Crystal	System	Theory	Remark	Isotropic hyperfine coupling constant of ¹⁷⁷Hf [MHz]	¹⁷⁷Hf anisotropic hyperfine parameter b (A∥ = a + 2b) [MHz]
monoclinic HfO2	Nb-on-Hf substitution complexed with a S-on-O substitution (Nb_Hf–S_O), charge -1, spin 1, on the O site with 3 Hf at a mean 2.08 Å, about C1 symmetry, nucleus: Hf with 6 O at 2.04 to 2.34 Å and 1 S at 2.37 Å, 4.41 Å from the atom with the most spin	HSE06	hardly checked against measurements for such a metal; the isotropic part lacks core polarization	9.82	0.63